Calculated properties

[r2SCAN+rVV10] orthorhombic CZSiS, Ag_Cu defect, 1 in 8: calculated width of the largest electronic gap close to E_F = 1.726 eV, calculated energy gap between occupied and unoccupied states = 1.726 eV [lab value: undoped Cu2ZnSiS4 (orthorhombic wurtz-stannite, Pmn21): optical gap = 3.25 eV (optical band edge)]
[DD-RSH-CAM] Mo3 S4 Se4 W1 [No. 187]: calculated width of the largest electronic gap close to E_F = 1.379 eV, calculated energy gap between occupied and unoccupied states = 1.379 eV